Computed values

* a free-standing (011) film of 6 cation layers cut from polar orthorhombic (Pca21) Hf0.5Zr0.5O2, polar axis c, Hf and Zr in alternate planes, 1×2 cell, with 1 × (O²⁻ added on the positive face and O²⁻ taken off on the negative face) per 75 Å² cell: r2SCAN+rVV10 (remark: not checked against measurements; the k-mesh can miss a band edge) ionisation energy (polarization's positive face) 6.22 eV, ionisation energy (polarization's negative face) 5.93 eV, electron affinity (polarization's positive face) 2.26 eV, electron affinity (polarization's negative face) 1.97 eV, computed band gap (counting any surface states) 4.0 eV
* freestanding (100)-oriented ZrO2 thin film 2 cation layers thick, cut from the ferroelectric orthorhombic Pca2_1 phase, polarization along c, fluorine substituted for oxygen 2:1 on both surfaces, 2 O replaced per surface per 26 Å² cell: HSE06 on r2SCAN+rVV10 geometries (remark: not checked against measurements; the k-mesh can miss a band edge) ionisation energy (mean of both faces) 10.60 eV, electron affinity (mean of both faces) 4.46 eV, computed band gap (counting any surface states) 6.1 eV
* a free-standing (101) film of 4 cation layers cut from tetragonal (P42/nmc) HfO2, indexed on a 3.6 × 3.6 × 5.2 Å cell, bare: r2SCAN+rVV10 (remark: the same calculation in HSE06 missed its lab check; the k-mesh can miss a band edge) ionisation energy (from the bulk band edge, mean of both faces) 7.69 eV